Simulation summary

Q: What does r2SCAN+rVV10 give for a surface Ge atom (bonded to 3 Ge, and to N of the adsorbate; 0.6 Å below the adsorbate-free surface's top heavy atom; one of 2 alike) beside intact adsorbed Ti(NMe2)4 on clean Ge(100)-p(2×2) surface with asymmetric dimers (adsorbed at an areal density of 0.78/nm²)?
A: The length of the shortest germanium–germanium bond is 2.45 angstrom, the max. Ge-Ge bond distance is 2.50 angstrom and the Ge–N bond length to the adsorbate is 2.01 angstrom.